TaN in P-6m2, hexagonal, self-supporting film (orientation (0001), thickness 1.3 nm), 9 atomic layers thick, Ta-terminated top and bottom, top side covered with 6.7 ordered F adatoms per nm², current in the [1-100] direction at 300 K / r2SCAN (remark: not checked against measurements; a slightly lower magnetic state may exist) / ballistic conductance per width (Fermi level shifted by -0.2 eV): 6.98 G₀/nm / ballistic conductance per width (Fermi level shifted by -0.1 eV): 5.99 G₀/nm / ballistic conductance per width (Fermi level shifted by +0.1 eV): 4.46 G₀/nm / ballistic conductance per width (Fermi level shifted by +0.2 eV): 3.67 G₀/nm
Re in P63/mmc, hexagonal, self-supporting film (orientation (10-11), thickness 1.9 nm), 18 atomic planes, top and bottom Re-terminated and truncated 0.35 Å above the next plane, [1-210] transport at 300 K / RPBE on rescaled r2SCAN geometries (remark: not checked against measurements) / ballistic conductance per width (Fermi level shifted by -0.2 eV): 23.9 G₀/nm / ballistic conductance per width (Fermi level shifted by -0.1 eV): 24.5 G₀/nm / ballistic conductance per width (Fermi level shifted by +0.1 eV): 23.6 G₀/nm / ballistic conductance per width (Fermi level shifted by +0.2 eV): 24.5 G₀/nm
CuAl2 in I4/mcm, tetragonal, self-supporting film (orientation (110), thickness 3.11 nm), atomic layers: 29, termination: Al on both faces, as-cut spacing to next Al layer: 1.35 Å, adsorbate: ordered O on top face, coverage: 4.9 atoms/nm², temperature: 300 K, transport direction: [001] / RPBE on rescaled r2SCAN geometries (remark: not checked against measurements) / ballistic conductance per width (Fermi level shifted by -0.2 eV): 27.6 G₀/nm / ballistic conductance per width (Fermi level shifted by -0.1 eV): 28.8 G₀/nm / ballistic conductance per width (Fermi level shifted by +0.1 eV): 26.6 G₀/nm / ballistic conductance per width (Fermi level shifted by +0.2 eV): 26.0 G₀/nm
TiSi2 in Fddd, orthorhombic, self-supporting film (orientation (111), thickness 0.87 nm), a<b<c axis convention, 14 atomic layers, both sides ending in Si with the cut 0.28 Å above the next Si layer, ordered layer of adsorbed H (4.4 atoms/nm²) on the top surface, evaluated at 300 K for current along [10-1] / PBEsol on rescaled r2SCAN geometries (remark: not checked against measurements) / ballistic conductance per width: 3.80 G₀/nm / ballistic conductance per cross-sectional area: 0.340 ×10¹⁵ S/m² / ratio to the bulk's ballistic conductance per area: 0.581 / ratio to the bulk's conductivity (at the same constant relaxation time): 0.355
Al3Hf in I4/mmm, tetragonal, self-supporting film (orientation (001), thickness 2.88 nm), tI8 D0₂₂ lattice, 13 layers thick, both surfaces Al-terminated, at 300 K, conduction along [010] / PBEsol + non-self-consistent spin-orbit coupling on rescaled r2SCAN geometries (remark: not checked against measurements) / ballistic conductance per width: 15.2 G₀/nm / ballistic conductance per cross-sectional area: 0.411 ×10¹⁵ S/m² / ratio to the bulk's ballistic conductance per area: 0.801 / ratio to the bulk's conductivity (at the same constant relaxation time): 0.633
OsSi in Pm-3m, cubic, self-supporting film (orientation (100), thickness 0.73 nm), 5 atomic planes, both outermost planes Si, [011] transport at 300 K / PBEsol + non-self-consistent spin-orbit coupling on rescaled r2SCAN geometries (remark: not checked against measurements; a lower magnetic state may have been missed; functionals differ widely on its moments) / ballistic conductance per width (Fermi level shifted by -0.2 eV): 8.30 G₀/nm / ballistic conductance per width (Fermi level shifted by -0.1 eV): 8.64 G₀/nm / ballistic conductance per width (Fermi level shifted by +0.1 eV): 6.90 G₀/nm / ballistic conductance per width (Fermi level shifted by +0.2 eV): 7.41 G₀/nm
ZrSi2 in Cmcm, free-standing 1.83 nm thick (001) film, 10 atomic layers, 300 K, current along [1-10] / PBEsol + non-self-consistent spin-orbit coupling on rescaled r2SCAN geometries (remark: not checked against measurements) / ballistic conductance per width (Fermi level shifted by -0.2 eV): 6.40 G₀/nm / ballistic conductance per width (Fermi level shifted by -0.1 eV): 5.85 G₀/nm / ballistic conductance per width (Fermi level shifted by +0.1 eV): 2.61 G₀/nm / ballistic conductance per width (Fermi level shifted by +0.2 eV): 1.72 G₀/nm
Ti in P63/mmc, free-standing 0.23 nm thick (0001) film, 1 atomic layer, 300 K, current along [11-20] / r2SCAN (remark: not checked against measurements; magnetic here, unlike the bulk, perhaps spuriously) / ballistic conductance per width (Fermi level shifted by -0.2 eV): 5.15 G₀/nm / ballistic conductance per width (Fermi level shifted by -0.1 eV): 5.15 G₀/nm / ballistic conductance per width (Fermi level shifted by +0.1 eV): 4.92 G₀/nm / ballistic conductance per width (Fermi level shifted by +0.2 eV): 4.74 G₀/nm
WC in P-6m2, hexagonal, self-supporting film (orientation (0001), thickness 1.28 nm), 9 atomic layers thick, W-terminated top and bottom, top side covered with 6.8 ordered H adatoms per nm², current in the [1-100] direction at 300 K / RPBE on rescaled r2SCAN geometries (remark: not checked against measurements) / ballistic conductance per width (Fermi level shifted by -0.2 eV): 6.61 G₀/nm / ballistic conductance per width (Fermi level shifted by -0.1 eV): 6.59 G₀/nm / ballistic conductance per width (Fermi level shifted by +0.1 eV): 6.81 G₀/nm / ballistic conductance per width (Fermi level shifted by +0.2 eV): 6.88 G₀/nm
RuSi in Pm-3m, cubic, self-supporting film (orientation (111), thickness 1.09 nm), 13 atomic planes, both outermost planes Si, [10-1] transport at 300 K / RPBE on rescaled r2SCAN geometries (remark: not checked against measurements) / ballistic conductance per width (Fermi level shifted by +0.1 eV): 6.33 G₀/nm
Co in P63/mmc, free-standing 0.79 nm thick (0001) film, 4 atomic layers, with 9.6 O atoms/nm² adsorbed in an ordered layer on the top face, 300 K, current along [11-20] / r2SCAN on rescaled PBEsol geometries (remark: not checked against measurements) / ballistic conductance per width: 7.97 G₀/nm / ballistic conductance per cross-sectional area: 0.772 ×10¹⁵ S/m² / ratio to the bulk's ballistic conductance per area: 0.728 / ratio to the bulk's conductivity (at the same constant relaxation time): 0.480 / share of the ballistic conductance in the majority spin channel: 38 %
TaC in Fm-3m, cubic, self-supporting film (orientation (111), thickness 0.64 nm), 5 atomic planes, both outermost planes Ta, [1-21] transport at 300 K / PBEsol on rescaled r2SCAN geometries (remark: not checked against measurements) / ballistic conductance per width (Fermi level shifted by -0.2 eV): 9.73 G₀/nm / ballistic conductance per width (Fermi level shifted by -0.1 eV): 9.87 G₀/nm / ballistic conductance per width (Fermi level shifted by +0.1 eV): 6.47 G₀/nm / ballistic conductance per width (Fermi level shifted by +0.2 eV): 6.06 G₀/nm
W in Im-3m, free-standing 1.12 nm thick (110) film, 5 atomic layers, with 7 H atoms/nm² adsorbed in an ordered layer on the top face, 300 K, current along [001] / PBEsol on rescaled r2SCAN geometries (remark: not checked against measurements) / ballistic conductance per width (Fermi level shifted by -0.2 eV): 13.8 G₀/nm / ballistic conductance per width (Fermi level shifted by -0.1 eV): 14.5 G₀/nm / ballistic conductance per width (Fermi level shifted by +0.1 eV): 16.5 G₀/nm / ballistic conductance per width (Fermi level shifted by +0.2 eV): 16.7 G₀/nm